According to r2SCAN ΔSCF on r2SCAN+rVV10 geometries, a surface Hf atom (bonded to 6 O, and to Cl of the adsorbate; 1.3 Å below the adsorbate-free surface's top heavy atom; one of 4 alike) beside reacted PCl3 (split into Cl2P (on Hf and O) and Cl (on Hf)) on HfO$_2$(-111) (monoclinic, clean surface) (surface concentration Γ = 0.76 nm⁻²) (remark: its lab check passed, but had no case like this; other products may be lower; less sure for a transition metal in a compound) has a XPS chemical shift of Hf 4f7/2 from the substrate component of 0.14 eV, an initial-state component of the Hf 4f7/2 binding energy shift with respect to the substrate line of 0.12 eV and a final-state relaxation term in BE(Hf 4f7/2) − BE(substrate Hf 4f7/2) of 0.02 eV.